Relaxed structures from a DFT study of these cases:
- an O vacancy with added N near the interface of orthorhombic Hf0.5Zr0.5O2(100) on amorphous Al2O3
- an O vacancy near the interface of orthorhombic Hf0.5Zr0.5O2(100) on amorphous Al2O3

They can include metastable forms and reference structures, such as a clean host or a free molecule. Learned potentials proposed many of the starting structures, and made any amorphous part.

A periodic cell (Al54Hf25NO180Zr25, charge +3), relaxed in r2SCAN:
285
Lattice="11.3069 0 0 0.0483 11.343 0 0 0 24.4208" pbc="T T T"
O 7.117 3.961 0.036
O 6.194 1.595 0.071
O 8.635 6.112 0.147
O 3.64 8.188 0.113
O 7.57 8.679 0.084
O 4.513 10.781 0.1
O 1.39 3.41 0.158
O 4.705 4.489 0.209
O 10.093 10.085 0.372
O 8.985 2.169 0.486
O 11.141 6.464 0.501
O 1.825 10.995 0.526
Zr 6.433 11.104 0.93
Zr 4.154 6.387 1.043
Zr 1.916 1.652 1.13
Zr 8.87 4.246 1.136
Zr 11.108 8.328 1.249
Hf 5.539 3.044 1.437
Hf 1.08 5.072 1.398
Hf 9.877 0.616 1.526
Hf 7.556 7.212 1.483
Hf 3.256 9.737 1.452
O 3.793 1.82 1.799
O 8.179 10.94 1.963
O 10.656 4.054 2.071
O 1.558 8.616 2.08
O 5.926 6.182 2.222
O 9.434 7.917 2.409
O 0.408 1.135 2.483
O 7.306 3.409 2.547
O 2.792 5.641 2.521
O 5.09 10.214 2.471
O 6.073 1.211 2.682
O 3.866 7.997 2.736
O 1.635 3.387 2.767
O 8.367 5.668 2.777
O 10.585 10.253 2.846
O 0.37 6.433 3.08
O 7.091 8.541 3.091
O 2.645 10.949 3.118
O 9.392 1.761 3.203
O 4.874 3.939 3.204
Zr 4.349 0.645 3.696
Zr 8.795 9.663 3.68
Zr 11.143 2.89 3.755
Zr 6.587 5.128 3.837
Zr 2.114 7.431 3.774
Hf 7.556 1.844 4.043
Hf 9.874 6.38 4.041
Hf 3.067 4.085 4.083
Hf 5.326 8.66 4.067
Hf 0.804 10.896 4.072
O 3.172 2.025 4.626
O 9.997 4.346 4.649
O 7.708 11.12 4.619
O 5.453 6.617 4.712
O 0.955 8.868 4.657
O 0.146 1.274 5.122
O 2.41 5.819 5.122
O 9.211 8.097 5.072
O 4.677 10.39 5.116
O 6.932 3.528 5.172
O 5.789 1.306 5.356
O 1.294 3.554 5.388
O 8.07 5.84 5.364
O 3.553 8.121 5.399
O 10.355 10.372 5.423
O 8.843 2.025 5.813
O 4.345 4.296 5.832
O 11.125 6.57 5.796
O 6.621 8.862 5.795
O 2.086 11.085 5.833
Zr 1.934 1.79 6.372
Zr 8.751 4.084 6.358
Zr 4.221 6.354 6.384
Zr 10.997 8.631 6.372
Zr 6.504 10.903 6.357
Hf 9.97 0.613 6.697
Hf 5.483 2.869 6.703
Hf 0.96 5.149 6.683
Hf 7.751 7.43 6.676
Hf 3.243 9.704 6.711
O 3.767 1.748 7.303
O 10.573 4.004 7.295
O 6.056 6.292 7.313
O 1.541 8.574 7.303
O 8.307 10.838 7.303
O 0.441 1.099 7.739
O 7.246 3.405 7.748
O 2.72 5.65 7.711
O 9.498 7.943 7.717
O 5.026 10.202 7.792
O 8.459 5.654 7.941
O 6.126 1.155 8.027
O 1.588 3.381 8.033
O 10.636 10.188 8.044
O 3.921 7.913 8.059
O 0.39 6.303 8.443
O 9.382 1.783 8.474
O 4.887 4.025 8.489
O 7.141 8.553 8.455
O 2.664 10.806 8.496
Zr 6.655 5.119 8.944
Zr 4.36 0.593 9.016
Zr 11.077 2.884 9.02
Zr 2.109 7.388 8.973
Zr 8.814 9.721 9.061
Hf 3.068 3.974 9.304
Hf 9.884 6.388 9.279
Hf 0.802 10.859 9.268
Hf 7.577 1.854 9.374
Hf 5.35 8.665 9.379
O 3.151 1.964 9.922
O 0.948 8.823 9.931
O 10.114 4.379 10.017
O 7.726 11.207 9.986
O 5.703 6.645 10.104
O 2.454 5.713 10.237
O 0.137 1.213 10.317
O 9.287 8.09 10.311
O 6.987 3.572 10.358
O 8.128 5.798 10.438
O 4.677 10.359 10.483
O 5.7 1.355 10.723
O 3.521 8.046 10.729
O 10.326 10.415 10.684
O 1.308 3.503 10.752
O 6.746 8.994 11.019
O 8.889 2.072 11.144
O 4.351 4.226 11.213
O 11.145 6.635 11.208
O 2.02 10.929 11.192
Zr 1.86 1.584 11.525
Zr 8.622 4.155 11.644
Zr 4.019 6.191 11.57
Hf 7.395 7.224 11.631
Zr 11.087 8.694 11.564
Zr 6.466 10.932 11.726
Hf 0.812 5.06 11.931
Hf 9.985 0.688 12.052
Hf 3.308 9.62 12.11
Hf 5.351 2.724 12.233
O 5.606 7.014 12.592
O 10.417 4.184 12.702
O 9.244 7.9 12.713
O 8.403 10.845 12.717
O 3.41 1.946 12.754
O 2.362 6.102 12.785
O 0.358 1.601 12.937
O 1.391 8.592 12.886
O 7.108 3.376 12.972
O 8.002 5.756 12.997
O 5.089 9.938 13.11
O 6.124 0.971 13.255
N 8.381 8.476 13.413
O 10.804 10.248 13.354
O 1.368 3.901 13.804
O 9.416 1.954 13.888
Al 10.942 2.969 13.939
O 2.744 10.547 13.876
O 3.628 8.051 14.049
Al 2.877 2.901 14.144
O 4.424 3.754 14.114
Al 1.992 7.202 14.23
Al 5.306 7.546 14.207
Al 9.182 10.046 14.208
Al 1.119 9.949 14.269
Al 7.912 2.703 14.365
Al 7.684 5.703 14.726
O 0.291 6.357 14.742
Al 6.431 0.34 14.879
O 5.874 5.984 14.912
Al 4.198 9.902 14.867
Al 4.439 5.006 15.302
O 7.934 10.672 15.308
O 8.183 4.145 15.37
O 2.77 5.735 15.383
O 5.747 8.671 15.412
O 6.973 1.851 15.53
Al 1.035 4.846 15.464
O 1.341 8.467 15.462
O 2.279 2.353 15.62
O 10.854 3.785 15.604
O 10.101 9.143 15.618
O 8.768 6.742 15.663
O 0.785 11.1 15.668
O 5.046 11.299 15.739
Al 10.465 7.351 15.756
O 3.332 9.807 16.436
Al 1.659 1.049 16.508
Al 9.405 3.951 16.664
Al 11.152 10.088 16.745
O 4.434 4.803 17.043
Al 6.229 8.206 17.04
Al 2.255 8.634 17.014
Al 8.323 10.306 17.011
Al 7.336 1.978 17.223
O 9.09 2.32 17.284
O 1.228 5.111 17.279
O 7.929 8.656 17.444
Al 4.357 10.964 17.426
O 6.633 6.485 17.456
Al 2.937 5.606 17.574
O 10.47 7.095 17.572
O 9.886 10.953 17.563
Al 8.491 6.855 17.672
O 7.333 0.278 17.752
O 2.787 0.582 17.785
O 0.501 1.458 17.787
O 3.1 7.337 17.792
O 6.5 3.251 17.914
Al 5.957 4.868 17.949
O 0.854 9.282 17.939
O 5.339 9.407 17.911
O 9.006 5.091 17.959
Al 10.148 1.264 18.238
Al 0.2 5.883 18.496
O 5.065 0.284 18.96
Al 1.686 1.084 19.172
O 3.116 5.375 19.386
O 1.147 7.019 19.449
Al 6.901 0.096 19.457
Al 0.31 8.541 19.479
Al 5.007 9.242 19.605
O 10.848 4.772 19.716
O 5.899 4.977 19.697
O 8.09 6.811 19.672
O 10.199 2.112 19.806
O 1.692 2.849 19.752
Al 3.111 7.232 19.815
O 3.226 9.199 19.833
O 5.034 7.503 19.873
Al 9.051 5.117 19.991
O 0.566 11.146 19.991
O 8.748 0.154 20.07
O 9.967 8.856 20.083
O 6.79 1.631 20.337
O 4.473 2.85 20.291
O 8.13 3.684 20.308
Al 3.066 3.875 20.28
Al 6.37 6.501 20.34
O 6.424 10.016 20.345
Al 4.507 1.096 20.42
Al 0.094 3.236 20.399
O 2.815 0.565 20.485
Al 6.282 3.394 20.467
Al 8.587 1.959 20.653
Al 10.241 10.617 20.661
Al 2.141 10.287 20.805
O 0.964 8.949 21.095
Al 9 7.698 21.163
O 9.34 5.974 21.577
O 3.077 7.173 21.805
O 5.045 0.32 21.956
O 2.544 4.286 21.958
O 7.802 8.722 22.001
O 0.216 2.782 22.107
O 6.496 6.271 22.066
Al 6.357 10.31 22.098
O 6.229 3.531 22.27
O 8.731 2.061 22.409
O 0.503 6.334 22.435
O 2.862 10.124 22.443
O 10.318 10.557 22.402
Al 0.333 8.087 22.477
Al 2.165 5.893 22.648
O 5.347 8.899 22.554
Al 3.647 8.562 22.811
Al 1.79 2.978 22.915
O 9.912 7.984 22.878
Al 3.705 0.178 23.12
Al 6.645 7.787 23.099
Al 10.081 5.986 23.303
O 2.747 1.609 23.386
Al 7.278 2.497 23.379
Al 10.19 2.466 23.412
Al 6.072 4.995 23.393
Al 8.876 9.595 23.399
O 7.46 10.877 23.384
O 10.051 4.217 23.779
Al 0.272 10.683 23.826
O 0.849 8.944 23.875
O 11.158 1.101 24.216
O 5.934 6.691 24.313
O 2.43 5.845 24.376

A periodic cell (Al54Hf25NO180Zr25, charge +2, net moment 1 μB), relaxed in r2SCAN:
285
Lattice="11.3069 0 0 0.0483 11.343 0 0 0 24.4208" pbc="T T T"
O 6.202 1.584 0.101
O 7.101 3.964 0.085
O 3.621 8.188 0.107
O 7.499 8.71 0.107
O 4.486 10.768 0.092
O 1.392 3.407 0.178
O 4.683 4.478 0.217
O 8.613 6.131 0.15
O 10.07 10.092 0.371
O 8.931 2.173 0.451
O 11.119 6.453 0.514
O 1.8 10.989 0.53
Zr 6.417 11.086 0.93
Zr 4.136 6.387 1.04
Zr 1.905 1.644 1.144
Zr 8.861 4.275 1.141
Zr 11.088 8.33 1.215
Hf 1.07 5.072 1.413
Hf 9.861 0.626 1.534
Hf 5.537 3.041 1.452
Hf 7.532 7.229 1.489
Hf 3.24 9.735 1.454
O 3.781 1.817 1.813
O 8.163 10.949 1.964
O 10.645 4.029 2.06
O 1.535 8.601 2.058
O 5.916 6.181 2.22
O 9.43 7.935 2.412
O 0.398 1.146 2.498
O 2.787 5.648 2.527
O 5.073 10.223 2.479
O 7.301 3.422 2.572
O 6.062 1.218 2.698
O 3.853 8.008 2.727
O 1.622 3.401 2.785
O 8.359 5.685 2.784
O 10.568 10.284 2.843
O 0.36 6.407 3.099
O 7.079 8.548 3.106
O 2.631 10.947 3.125
O 9.376 1.769 3.201
O 4.865 3.943 3.216
Zr 4.338 0.661 3.706
Zr 8.788 9.68 3.685
Zr 11.13 2.907 3.769
Zr 6.574 5.146 3.847
Zr 2.1 7.442 3.772
Hf 7.54 1.866 4.057
Hf 3.058 4.102 4.099
Hf 9.863 6.396 4.055
Hf 5.307 8.679 4.076
Hf 0.79 10.914 4.083
O 3.154 2.034 4.632
O 0.921 8.875 4.638
O 7.695 11.132 4.623
O 9.981 4.361 4.651
O 5.418 6.634 4.689
O 0.134 1.296 5.133
O 2.394 5.843 5.127
O 9.194 8.119 5.089
O 4.669 10.415 5.142
O 6.92 3.556 5.192
O 5.78 1.331 5.355
O 1.285 3.574 5.4
O 8.071 5.86 5.374
O 3.527 8.156 5.376
O 10.342 10.396 5.414
O 8.828 2.05 5.817
O 4.32 4.309 5.842
O 11.105 6.59 5.81
O 6.593 8.872 5.812
O 2.061 11.093 5.855
Zr 1.935 1.81 6.39
Zr 8.73 4.114 6.386
Zr 4.211 6.391 6.385
Zr 10.991 8.654 6.369
Zr 6.494 10.931 6.363
Hf 9.97 0.645 6.695
Hf 5.483 2.904 6.72
Hf 0.949 5.169 6.698
Hf 7.745 7.449 6.692
Hf 3.25 9.721 6.738
O 6.065 6.284 7.245
O 3.778 1.723 7.302
O 10.564 4.019 7.291
O 1.516 8.611 7.298
O 8.31 10.832 7.286
O 0.441 1.127 7.745
O 2.711 5.681 7.71
O 7.244 3.448 7.768
O 9.504 7.98 7.767
O 5.044 10.227 7.849
O 6.153 1.18 8.004
O 1.595 3.409 8.037
O 8.438 5.702 7.995
O 3.891 7.974 7.987
O 10.639 10.218 8.013
O 9.386 1.809 8.461
O 4.887 4.011 8.487
O 0.349 6.31 8.462
O 7.146 8.532 8.466
O 2.682 10.808 8.554
Zr 4.392 0.629 9.025
Zr 11.072 2.923 9.019
Zr 6.604 5.21 9
Zr 2.098 7.404 8.972
Zr 8.838 9.738 9.024
Hf 3.077 4.047 9.328
Hf 9.851 6.436 9.34
Hf 0.786 10.855 9.269
Hf 7.578 1.948 9.365
Hf 5.353 8.633 9.388
O 5.351 6.595 9.833
O 3.173 1.998 9.907
O 0.909 8.822 9.943
O 7.75 11.236 9.92
O 10.036 4.427 10.002
O 2.414 5.755 10.231
O 0.138 1.239 10.299
O 7.008 3.663 10.361
O 9.255 8.168 10.441
O 8.031 5.973 10.565
O 3.481 8.094 10.626
O 10.329 10.457 10.632
O 5.761 1.419 10.653
O 1.272 3.525 10.703
O 4.686 10.401 10.66
O 6.705 8.938 11.006
O 8.872 2.11 11.133
O 4.313 4.242 11.226
O 11.063 6.665 11.234
O 1.948 10.933 11.237
Zr 1.869 1.637 11.475
Zr 4.092 6.286 11.588
Zr 11.014 8.764 11.622
Zr 6.63 10.973 11.623
Zr 8.599 4.248 11.665
Hf 0.786 5.094 11.892
Hf 10.046 0.766 12.046
Hf 7.823 7.496 11.958
Hf 3.214 9.581 11.985
Hf 5.327 2.753 12.234
O 5.912 6.689 12.399
O 8.512 10.859 12.636
O 3.396 1.951 12.729
O 10.428 4.164 12.67
O 2.331 6.032 12.697
O 1.447 8.622 12.826
O 0.43 1.672 12.916
O 7.112 3.4 12.989
O 6.008 0.92 13.153
O 8.3 5.824 13.155
O 9.5 8.193 13.209
O 10.971 10.375 13.285
O 3.858 7.811 13.351
O 6.023 9.843 13.522
N 6.811 8.703 13.603
O 1.371 3.932 13.835
O 9.484 1.961 13.852
Al 10.99 3.005 13.944
O 3.074 10.359 13.882
Al 5.481 7.436 14.043
Al 9.297 9.896 14.007
Al 2.848 2.887 14.135
O 4.411 3.717 14.126
Al 2.141 7.168 14.078
Al 1.276 9.914 14.249
Al 7.954 2.64 14.331
O 0.315 6.424 14.509
Al 6.485 0.109 14.705
Al 7.721 5.589 14.803
Al 10.133 7.361 14.768
O 5.943 5.888 14.86
Al 4.203 9.817 15.193
O 8.046 10.481 15.187
Al 4.445 5.009 15.276
O 2.802 5.795 15.283
O 1.789 8.442 15.313
O 7.075 1.624 15.393
O 8.187 4.02 15.42
Al 1.001 4.977 15.408
O 10.279 9.022 15.44
O 2.247 2.19 15.531
O 10.861 3.853 15.597
O 5.144 8.306 15.585
O 8.845 6.625 15.72
O 0.887 10.983 15.657
O 5.192 11.166 15.809
Al 1.67 0.974 16.543
Al 9.437 3.869 16.709
O 3.254 9.965 16.663
Al 11.148 9.973 16.663
Al 8.29 10.219 16.93
O 4.405 4.786 17.015
Al 2.295 8.599 17.034
Al 7.368 1.878 17.094
Al 6.096 8.074 17.096
O 1.219 5.231 17.229
O 9.116 2.217 17.299
O 7.845 8.57 17.318
O 6.645 6.381 17.448
O 9.872 10.818 17.465
Al 4.407 11.049 17.525
Al 2.951 5.614 17.608
O 7.331 0.198 17.696
O 6.497 3.165 17.726
Al 8.567 6.843 17.691
O 2.866 0.756 17.834
O 0.464 1.328 17.794
O 3.184 7.334 17.811
Al 5.957 4.768 17.91
O 0.816 9.153 17.869
O 9.064 5.044 17.97
O 5.37 9.409 17.964
O 10.354 7.161 18.235
Al 10.099 1.096 18.328
Al 0.223 5.852 18.582
O 5.126 0.348 18.996
Al 1.682 1.1 19.181
Al 0.07 8.318 19.325
Al 6.939 0.105 19.423
O 3.15 5.338 19.39
O 1.248 6.983 19.477
O 5.895 4.867 19.666
O 8.015 6.778 19.698
Al 5.047 9.19 19.652
O 10.241 2.158 19.797
O 1.716 2.85 19.763
O 10.889 4.758 19.798
Al 3.092 7.231 19.825
O 8.883 0.205 19.892
O 5.043 7.448 19.875
O 3.265 9.18 19.877
Al 9.081 5.129 19.975
O 0.562 11.188 19.99
O 9.846 8.896 20.138
O 8.14 3.709 20.323
Al 3.095 3.86 20.303
Al 6.341 6.399 20.33
O 6.465 10.036 20.349
Al 4.474 1.068 20.449
O 6.876 1.613 20.351
O 4.491 2.818 20.378
Al 0.128 3.226 20.432
O 2.801 0.525 20.488
Al 6.312 3.347 20.544
Al 8.648 1.998 20.629
Al 10.29 10.58 20.658
Al 2.079 10.235 20.75
O 0.842 8.931 20.973
Al 8.919 7.697 21.145
O 9.327 5.996 21.576
O 3.053 7.172 21.813
O 5.021 0.295 21.968
O 2.546 4.297 21.972
O 7.749 8.701 22.036
O 0.245 2.778 22.138
O 6.431 6.228 22.072
Al 6.341 10.308 22.101
O 6.279 3.487 22.328
O 8.775 2.049 22.392
O 0.474 6.356 22.442
Al 0.281 8.114 22.416
O 2.785 10.11 22.427
O 10.297 10.578 22.405
O 5.302 8.898 22.526
Al 2.133 5.905 22.652
Al 3.601 8.567 22.803
Al 1.814 2.988 22.94
O 9.876 7.996 22.909
Al 3.657 0.148 23.106
Al 6.586 7.771 23.093
Al 10.063 6.007 23.296
O 2.743 1.601 23.402
Al 10.206 2.478 23.407
Al 6.059 4.964 23.412
Al 8.849 9.589 23.403
O 7.452 10.888 23.374
Al 7.363 2.464 23.455
O 10.031 4.229 23.777
O 0.819 8.948 23.833
Al 0.249 10.69 23.818
O 11.142 1.111 24.242
O 5.915 6.684 24.322
O 2.406 5.845 24.382

A periodic cell (Al54Hf25NO180Zr25, net moment 1 μB), relaxed in r2SCAN:
285
Lattice="11.3069 0 0 0.0483 11.343 0 0 0 24.4208" pbc="T T T"
O 7.108 3.96 0.029
O 6.193 1.597 0.074
O 8.616 6.121 0.147
O 3.622 8.187 0.11
O 7.522 8.696 0.11
O 4.483 10.784 0.09
O 1.379 3.407 0.151
O 4.691 4.484 0.211
O 10.081 10.083 0.382
O 8.986 2.177 0.497
O 11.123 6.448 0.51
O 1.804 10.986 0.531
Zr 6.423 11.098 0.926
Zr 4.138 6.389 1.046
Zr 1.906 1.65 1.129
Zr 8.863 4.253 1.135
Zr 11.099 8.318 1.226
Hf 5.537 3.043 1.446
Hf 1.072 5.067 1.408
Hf 9.873 0.617 1.543
Hf 7.545 7.215 1.494
Hf 3.249 9.737 1.454
O 3.783 1.821 1.794
O 8.165 10.948 1.96
O 10.649 4.038 2.062
O 1.547 8.597 2.062
O 5.925 6.166 2.216
O 9.437 7.922 2.412
O 0.412 1.137 2.494
O 7.304 3.412 2.548
O 2.792 5.64 2.522
O 5.088 10.213 2.465
O 6.063 1.216 2.687
O 3.863 8 2.727
O 1.629 3.395 2.772
O 8.366 5.672 2.784
O 10.572 10.273 2.86
O 0.369 6.408 3.092
O 7.089 8.537 3.103
O 2.643 10.936 3.123
O 9.389 1.761 3.213
O 4.87 3.936 3.208
Zr 4.347 0.645 3.713
Zr 8.797 9.662 3.701
Zr 11.142 2.895 3.775
Zr 2.11 7.434 3.782
Zr 6.584 5.133 3.855
Hf 7.552 1.846 4.061
Hf 3.065 4.09 4.103
Hf 9.874 6.376 4.063
Hf 5.32 8.661 4.08
Hf 0.801 10.9 4.096
O 3.165 2.024 4.618
O 9.991 4.342 4.648
O 0.936 8.862 4.643
O 7.707 11.118 4.617
O 5.431 6.618 4.687
O 0.14 1.281 5.131
O 2.404 5.829 5.127
O 9.208 8.1 5.087
O 4.681 10.396 5.121
O 6.931 3.534 5.176
O 5.793 1.309 5.357
O 1.301 3.558 5.397
O 8.082 5.84 5.373
O 3.548 8.134 5.38
O 10.361 10.374 5.436
O 8.832 2.021 5.822
O 4.337 4.296 5.834
O 11.118 6.569 5.807
O 6.614 8.853 5.804
O 2.079 11.082 5.839
Zr 1.943 1.792 6.402
Zr 8.739 4.089 6.402
Zr 4.222 6.372 6.403
Zr 11.002 8.633 6.401
Zr 6.501 10.909 6.382
Hf 9.972 0.618 6.723
Hf 5.485 2.88 6.732
Hf 0.961 5.152 6.717
Hf 7.758 7.427 6.705
Hf 3.258 9.702 6.743
O 6.075 6.264 7.247
O 3.781 1.708 7.29
O 10.58 3.984 7.283
O 1.534 8.584 7.292
O 8.31 10.814 7.302
O 0.451 1.107 7.743
O 2.729 5.663 7.714
O 7.25 3.416 7.753
O 9.513 7.954 7.764
O 5.049 10.201 7.806
O 6.143 1.154 8.018
O 1.609 3.392 8.041
O 8.451 5.674 7.981
O 3.902 7.959 8.006
O 10.636 10.203 8.047
O 9.388 1.779 8.472
O 4.89 3.978 8.485
O 0.368 6.293 8.451
O 7.157 8.506 8.467
O 2.682 10.797 8.512
Zr 4.391 0.58 9.045
Zr 11.097 2.885 9.037
Zr 6.622 5.175 9.015
Zr 2.123 7.384 9.007
Zr 8.827 9.713 9.088
Hf 9.866 6.409 9.347
Hf 0.815 10.822 9.298
Hf 7.582 1.873 9.392
Hf 3.094 4.005 9.361
Hf 5.377 8.58 9.422
O 5.347 6.539 9.836
O 3.17 1.956 9.919
O 0.923 8.802 9.909
O 10.065 4.393 9.977
O 7.712 11.184 9.957
O 2.427 5.726 10.247
O 0.145 1.201 10.31
O 7.008 3.604 10.331
O 9.307 8.132 10.433
O 8.047 5.922 10.542
O 4.725 10.334 10.523
O 5.726 1.355 10.703
O 1.299 3.475 10.705
O 3.502 8.071 10.681
O 10.343 10.436 10.672
O 6.778 8.89 11.035
O 8.867 2.048 11.13
O 4.329 4.218 11.229
O 11.116 6.632 11.193
O 2.045 10.901 11.212
Zr 1.863 1.555 11.516
Zr 8.609 4.196 11.65
Zr 4.09 6.273 11.643
Zr 11.068 8.734 11.634
Zr 6.518 10.869 11.71
Hf 0.806 5.058 11.872
Hf 7.885 7.438 12.024
Hf 9.997 0.709 12.081
Hf 3.396 9.559 12.136
Hf 5.312 2.727 12.234
O 5.899 6.811 12.365
O 10.477 4.116 12.609
O 8.463 10.735 12.642
O 3.401 1.909 12.749
O 2.334 5.946 12.741
O 1.447 8.598 12.84
O 0.373 1.627 12.932
O 7.061 3.409 12.94
O 8.378 5.659 13.084
O 6.134 0.921 13.208
O 9.684 8.149 13.194
O 5.189 9.842 13.203
O 10.924 10.379 13.326
O 3.774 7.73 13.42
O 9.39 2.046 13.865
Al 10.948 3.002 13.934
O 1.36 3.859 13.895
O 2.85 10.473 13.912
Al 5.518 7.666 13.997
N 7.356 7.828 14.019
Al 9.249 9.831 14.018
O 4.387 3.715 14.119
Al 2.095 7.161 14.081
Al 2.856 2.849 14.159
Al 1.194 9.919 14.259
Al 7.893 2.832 14.364
O 0.329 6.396 14.484
Al 7.644 5.954 14.724
Al 6.522 0.302 14.809
O 5.802 5.975 14.804
Al 10.192 7.366 14.803
Al 4.239 9.989 14.991
Al 4.417 5.046 15.232
O 7.984 10.549 15.181
O 1.654 8.431 15.33
O 8.023 4.251 15.402
Al 0.97 4.962 15.41
O 2.745 5.774 15.358
O 7.049 1.812 15.474
O 5.173 8.502 15.528
O 10.179 9.046 15.5
O 2.361 2.101 15.563
O 10.784 3.91 15.562
O 0.809 10.988 15.691
O 9.02 6.553 15.824
O 5.19 11.286 15.8
Al 1.722 0.897 16.538
O 3.257 10.015 16.526
Al 9.328 4.1 16.609
Al 11.105 9.979 16.698
Al 8.288 10.3 16.925
O 4.419 4.819 16.989
Al 6.12 8.157 16.988
Al 2.297 8.664 16.978
Al 7.364 1.994 17.171
O 9.107 2.392 17.217
O 1.17 5.22 17.241
O 7.868 8.645 17.309
O 6.651 6.468 17.394
Al 2.926 5.647 17.509
O 9.868 10.933 17.479
Al 4.404 11.028 17.488
O 7.368 0.291 17.731
Al 8.575 6.9 17.696
O 0.528 1.408 17.76
O 3.132 7.37 17.783
O 2.854 0.676 17.883
O 6.471 3.214 17.898
Al 5.959 4.855 17.881
O 0.813 9.181 17.885
O 5.354 9.424 17.93
O 8.972 5.095 18.027
Al 10.155 1.286 18.126
O 10.357 7.166 18.286
Al 0.226 5.849 18.614
O 5.118 0.326 18.983
Al 1.688 1.094 19.196
O 3.123 5.345 19.326
Al 0.086 8.331 19.345
Al 6.929 0.095 19.454
O 1.24 6.979 19.512
O 5.889 4.953 19.649
Al 5.007 9.214 19.613
O 10.174 2.084 19.742
O 7.984 6.847 19.709
O 1.675 2.841 19.768
O 10.852 4.72 19.783
Al 3.077 7.234 19.783
O 3.233 9.202 19.845
O 4.998 7.479 19.875
Al 9.043 5.133 19.957
O 0.564 11.204 20.012
O 8.73 0.141 20.113
O 9.86 8.919 20.145
O 4.457 2.845 20.313
O 8.131 3.692 20.327
Al 3.054 3.879 20.257
Al 6.321 6.468 20.334
O 6.417 10.012 20.345
Al 4.496 1.091 20.433
O 6.797 1.634 20.35
Al 0.064 3.175 20.401
Al 6.281 3.388 20.443
O 2.813 0.546 20.519
Al 8.585 1.954 20.641
Al 10.258 10.617 20.665
Al 2.075 10.249 20.756
O 0.857 8.933 20.988
Al 8.914 7.718 21.131
O 9.318 6.009 21.555
O 3.055 7.168 21.814
O 2.511 4.292 21.946
O 5.035 0.309 21.967
O 7.754 8.728 22.039
O 0.195 2.741 22.113
O 6.434 6.264 22.072
Al 6.35 10.3 22.095
O 6.212 3.533 22.261
O 8.723 2.061 22.41
O 0.468 6.355 22.441
Al 0.28 8.116 22.419
O 2.797 10.104 22.426
O 10.318 10.572 22.418
Al 2.128 5.902 22.643
O 5.309 8.905 22.556
Al 3.606 8.559 22.802
Al 1.776 2.972 22.904
O 9.873 7.994 22.907
Al 3.662 0.154 23.09
Al 6.599 7.787 23.109
Al 10.056 6.004 23.283
O 2.727 1.599 23.383
Al 7.258 2.499 23.361
Al 10.172 2.465 23.422
Al 6.047 4.988 23.392
Al 8.859 9.592 23.407
O 7.447 10.882 23.388
O 10.03 4.226 23.762
O 0.825 8.937 23.841
Al 0.258 10.681 23.824
O 11.147 1.101 24.235
O 5.915 6.689 24.324
O 2.413 5.841 24.375
